{"formula": "N2 Ti3", "sg": "Immm, no. 71", "xc": "a learned potential, harmonic, on a structure that the potential relaxed and DFT didn't", "minimum optical mode frequency at Γ from a machine-learning force field (MLFF, imaginary modes negative) [1/cm]": 222, "highest zone-centre mode wavenumber from an ML force field neglecting LO/TO splitting [1/cm]": 617, "lowest cell-doubling zone-boundary phonon frequency (MLIP, imaginary modes shown as negative) [1/cm]": 95, "frequency of the most unstable phonon mode with a machine-learned interatomic potential (negative, or 0 if all modes are stable) [1/cm]": 0, "maximum phonon frequency (machine-learning potential) [1/cm]": 621, "average vibrational frequency calculated with a machine-learned force field [1/cm]": 396}